Calculated properties

At the r²SCAN+rVV10 level, Bi3AuSe2 in Cmmm shows a K0 of 50 GPa.